Calculated properties

Q: What does DFT (r2SCAN) give for an In atom (neighbours O at 2.10, 2.15, 2.20 and 2.32 Å; nearest metal Zn at 3.15 Å; 2.25 Å from the defect) with the most spin in its sphere at an O vacancy holding one H (charge 0; as H on metal; the missing O was bonded to 1 In, 1 Ga and 1 Zn; nearest metals Zn at 2.1 Å, Ga at 2.2 Å, In at 2.3 Å, Zn at 2.8 Å and In at 3.0 Å) in a-InGaZnO$_4$ (low density, 5.24 g/cc) (remark: a learned potential made the glass; this form is never the stable one in HSE06)?
A: The s-projected atomic spin population (PAW sphere) is 0.208 electrons, the l = 1 projected spin population in the atom's PAW augmentation sphere is 0.084 electrons and the d-projected spin population within the atomic PAW sphere is -0.001 electrons.